Calculated properties

| compound | space group | case | theory | remark | ¹¹⁵In nuclear quadrupole coupling constant [MHz] | Voronoi spin population of the atom [electrons] |
|---|---|---|---|---|---|---|
| bixbyite indium oxide | No. 206 | Te_O, charge +1, spin 1/2, about C1 symmetry, nucleus: In with 6 O at 2.16 to 2.21 Å, 5.2 Å from the atom with the most spin | r2SCAN on HSE06 geometries | this charge is never the stable one | 140 | 0.003 |